{"formula": "In4Hf2PbO12", "sg": "P1", "xc": "DFT-r2SCAN", "calculated density [g/cm3]": 8.489, "⟨d_NN⟩ [Å]": 2.089, "a-axis lattice constant [Å]": 6.248, "lattice parameter b [Å]": 6.258, "lattice constant c [Å]": 6.368, "mean bond length between the Pb site and its 6 nearest neighbours [Å]": 2.215}
{"formula": "TiB₃", "sg": "R-3m", "xc": "DFT-r2SCAN", "calculated density [g/cm3]": 3.917, "⟨d_NN⟩ [Å]": 1.855, "a-axis lattice constant [Å]": 2.984, "lattice constant c [Å]": 26.48, "mean bond length between the Ti site and its 10 nearest neighbours [Å]": 2.352}